Crystal; Space group; Case; Functional; Remark; Result
Zn₂BeS₃; Imm2, No. 44; -; r²SCAN+D3(BJ)-ATM; -; mean atomic volume 17.5 A^3/atom
ordered Ca₀.₂Ba₀.₈Se₀.₆S₀.₄; Cm, No. 8; -; r²SCAN; -; ⟨d⟩ from the Ba site to its 6 NNs 3.251 Å
Ga₂Nb₃; P4/mbm, No. 127; -; optB88-vdW; doubtful: it includes the strain energy of another functional's geometry; formation energy from the elements -0.32 eV per atom
ordered VTe₀.₅Se₁.₅; P3̄m1, No. 164; -; LDA; -; magnetization M 0.23 μB per atom
MgCeSn; I4/mmm; +3% biaxial strain in the (100) plane; LDA; -; magnetization M 0.30 μB per atom
ZnPdLaGe₂; I4̄m2, No. 119; under biaxial strain of +2% in the (110) plane, other dimensions fixed; HSE06; -; calculated bandgap energy 0.00 eV
PtGe₂; Fm3̄m, No. 225; in the unit cell of PtSn₂; LDA; -; density of states within about 0.2 eV of the Fermi energy 0.561 states/eV per atom
MgLiRbSe₂; I4̄m2, No. 119; -; MS2; -; calculated bandgap energy 3.21 eV
SnAu₄Mg₃; Im3̄m, No. 229; -; PBEsol; without LO-TO splitting; maximum zone-center phonon frequency (no LO-TO splitting) 235 cm-1
Pt₅Mo; Cmmm, No. 65; in the unit cell of FePt₅; r²SCAN; -; "mean nearest-neighbour distance 2.710 Å; ⟨d⟩ from the Mo site to its 12 NNs 2.736 Å"
chalcopyrite CuBS₂; -; -; HSE06; doubtful: it includes the strain energy of another functional's geometry; formation energy from the elements -0.45 eV per atom
Ru₃Sb₂; P3̄m1, No. 164; -; LDA; doubtful: it includes the strain energy of another functional's geometry; formation energy from the elements 0.35 eV per atom